compound & space group & case & method & result \\
\hline
Sc5Ru4Hg & P4/mmm & 99Ru Mössbauer spectrum & DFT (r2SCAN) & mean isomer shift against Ru metal -0.10 mm/s \\
CaNi2PH & Cmcm & - & DFT (r2SCAN) & volume 12.1 Å³ per atom \\